With r²SCAN, we obtain for the (210) surface plane of Ba2InBi3 [Pnma] a surface energy γ of 0.37 J/m².

Calculations on the (301) surface plane of antimony selenoiodide (SbSeI) [Pnma] with r2SCAN+rVV10 yield a surface energy γ of 0.22 J/m².